Calculated properties

formula, symmetry, system, theory, remark, result
Ba2CeSnO6, Fm-3m, -, MGGAC, doubtful, hole eff. mass (directional harmonic avg.) 1.623 m_e
orthorhombic tridymite (SiO2), C2221, -, MS-B86bl, doubtful, hole eff. mass (directional harmonic avg.) 2.162 m_e
K2SF2Cl4, I4/mmm, lattice fixed to that of K2SeF2Cl4, PBEsol, -, hole eff. mass (directional harmonic avg.) 1.685 m_e
MgZnSe2, R3m, +1.6% (10-10) biaxial strain, LDA, -, hole eff. mass (directional harmonic avg.) 0.325 m_e
C2N2S2Se, Pnma, "biaxially strained by +3.6% in the (001) plane, cell otherwise fixed", r2SCAN+D3(BJ), -, hole eff. mass (directional harmonic avg.) 2.668 m_e; total energy per atom referenced to zero strain 3.889 meV atom⁻¹; mean biaxial stress (tension positive) 0.815 GPa
monoclinic AlNbO4, C2/m, -0.75% uniaxial strain parallel to [010], WC, doubtful, hole eff. mass (directional harmonic avg.) 2.901 m_e
AuInGeSe2S2, C2, +0.8% uniaxial strain parallel to [100], r2SCAN, doubtful, hole eff. mass (directional harmonic avg.) 1.248 m_e
CaSbO3, C2/m, -, mTASK, doubtful, hole eff. mass (directional harmonic avg.) 0.955 m_e
C8H6Se2, P21/c, at a pressure of 2 GPa, MGGAC, -, hole eff. mass (directional harmonic avg.) 1.990 m_e
C4O2S4, P21/c, at 1.5 GPa, r2SCAN+D3(BJ), -, hole eff. mass (directional harmonic avg.) 2.497 m_e
Cs2H2Te, C2/c, +1% biaxial strain in the (010) plane, LDA, doubtful, hole eff. mass (directional harmonic avg.) 1.900 m_e
C11H24Cl6Tl2Te2, P-1, -, LDA, -, hole eff. mass (directional harmonic avg.) 3.768 m_e
Ba2BiNbO6, R3, -, optB88-vdW, -, hole eff. mass (directional harmonic avg.) 2.057 m_e
C14H12N2O4, P-1, -, rVV10, doubtful, hole eff. mass (directional harmonic avg.) 3.985 m_e
CdHg2Zn2S5, R3m, at a pressure of 2 GPa, r2SCAN, -, hole eff. mass (directional harmonic avg.) 0.318 m_e
C2N2Te3, Pnma, -, r2SCAN, doubtful, hole eff. mass (directional harmonic avg.) 0.829 m_e
C10H5ClS3, P-1, -, r2SCAN+D3(BJ), -, hole eff. mass (directional harmonic avg.) 4.049 m_e
Hf2SnSSe5, P3m1, -, r2SCAN+rVV10, -, hole eff. mass (directional harmonic avg.) 0.295 m_e
CsMgIrCl6, P312, -, HLE17, doubtful, hole eff. mass (directional harmonic avg.) 4.636 m_e
Ga4AlP2As3, Imm2, -, r2SCAN, -, hole eff. mass (directional harmonic avg.) 0.211 m_e; median optical excitation energy 4.674 eV
InGa3Al4N8, P3m1, +2.25% uniaxial strain parallel to [0001], EV93, -, hole eff. mass (directional harmonic avg.) 0.807 m_e
YBO2Se, Cmc21, -1.2% uniaxial strain parallel to [010], HSE06, doubtful, hole eff. mass (directional harmonic avg.) 0.705 m_e
NaLiCa2I6, R3, -, r2SCAN, -, hole eff. mass (directional harmonic avg.) 0.916 m_e
alpha-AlH3, -, at a pressure of 15 GPa, PBEsol, -, hole eff. mass (directional harmonic avg.) 0.636 m_e